DFT results

H_i at the SiO₂/GaN interface for both polarities of GaN, 1.8 Å into the amorphous SiO2 from interface 1, the Ga face, (0001), of GaN against SiO2, bonded to 1 O at charge +1, bonded to 1 Ga at charge -1; r2SCAN (remark: one site in one model; shallow levels aren't counted); stable charge with the Fermi level at the VBM of GaN 1 e; stable charge with the Fermi level at the CBM of GaN -1 e